Calculated properties

Formula & Case & Method & Remark & Result \\
\hline
SiHOCH(CH2N(CH3)2)(CH3)* → SiH* + dmap* on the Ni/Si-terminated NiSi(111) surface & dmap: 1-dimethylamino-2-propoxide & harmonic transition-state theory on rev-vdW-DF2 & this method missed its lab check on barriers; the surface itself rearranges; the saddle has no imaginary mode on a rigid slab; the barrier may be too low, as DFT didn't follow the whole path & decadic logarithm of the forward rate coefficient in s⁻¹ at 200 °C 12.4; decadic logarithm of the forward rate coefficient in s⁻¹ at 300 °C 12.4; decadic logarithm of the forward rate coefficient in s⁻¹ at 400 °C 12.5 \\
ZnF2(110) & top Zn atom (originally bonded to 5 F) carrying 2 HCOO (the surface has 2 F fewer), 1.65 nm² cell & r²SCAN+rVV10 & a state may be metastable & Zn Bader charge 1.50 e; combined Bader charge of the ligands -1.36 e; outward relaxation of the Zn atom 0.12 angstrom; length of the shortest bond between Zn and a surface atom 2.02 angstrom; number of surface bonds retained by the Zn atom 4 \\
the reaction H2* + F* → HF* + H* on W(110) & - & harmonic transition-state theory on optB88-vdW//rev-vdW-DF2 & the same calculation in rev-vdW-DF2 missed its lab check on barriers & lg(k_f/s⁻¹) at 200 °C, site-normalised, unit coverages 3.5; lg(k_f/s⁻¹) at 300 °C, site-normalised, unit coverages 5.1; lg(k_f/s⁻¹) at 400 °C, site-normalised, unit coverages 6.2; 300 °C reverse rate constant per site at unit coverages, log10(k/s⁻¹) 10.5 \\
a-InZnO (In:Zn = 1:1) & Zn atom (bonded to 4 O at 1.92 to 2.16 Å), defect-free, quenched sample 4 & HSE06 on r²SCAN geometries & such values missed their lab check; a learned potential made the glass & ⁶⁷Zn NQCC (C_Q) 26.8 MHz \\